Within GGA-PBE, double perovskite Ba2NiMoO6 is found to have a density of 6.57 g/cm³, an energy above competing phases of 72 meV/atom and a cohesive energy of 5.56 eV/atom.
Within r²SCAN, Lu2MgGe2 [No. 127] is found to have a volume of 20.9 Å³ per atom.